First-principles data

Compound & Symmetry & Theory & Calculated band gap [eV] \\
\hline
Sr2AgAuBi2 & P-6m2 & GGA-PBE & 0.0 \\